SnPtLi (No. 216) | MACE-MPA-0 (machine-learned potential) | volume: 20 Å^3/atom